DFT results

* methylated amorphous SiO2 as a model for SiOCH, with 2.8 Si–CH3 nm⁻² and 1.4 OH nm⁻², reaction ethanedithiol → C2H5S2* + H* (by S-H scission, opening one of the surface's Si-O bonds; ethanedithiol = 1,2-ethanedithiol), 1.45 nm² periodic slab model: HSE06-D3(BJ)//r2SCAN+rVV10 (remark: r2SCAN+rVV10 missed its lab check on barriers; one patch of a glass that a learned potential made; the slab may have a lower form) ΔE‡ (from the adsorbed state) 1.44 eV, apparent activation energy relative to the separated reactants 0.49 eV
* unpassivated, adsorbate-free Si(001) surface, 2×1, reaction Si2Cl6(g) → Si2Cl5* + Cl* (dissociative adsorption; the two halves go to the two atoms of one dimer) at whichever two nearby dimer atoms give the lowest path (bare Si and bare Si), 2.36 nm² simulation cell: RPBE//r2SCAN+rVV10 (remark: r2SCAN+rVV10 missed its lab check on barriers; a lower path may exist) transition-state energy relative to the adsorbed state 0.02 eV, TS energy vs. separated reactants 0.54 eV, energy barrier of the reverse step 1.94 eV, overall activation energy, largest rise from any state to a later one 0.54 eV